Computed values

| crystal | space group | case | functional | density of states within about 0.2 eV of the Fermi level [states/eV per atom] | mean Fermi velocity [10⁵ m/s] | spin polarisation near the Fermi level [%] | largest spin moment on one atom [μB] | energy relative to the unstrained cell [meV/atom] | shear stress [GPa] |
|---|---|---|---|---|---|---|---|---|---|
| LiSmS2 | R-3m | +1.12% shear strain between [0001] and [11-20] | GGA-PBEsol | 2.211 | 0.549 | 100 | 5.214 | 0.166 | 0.235 |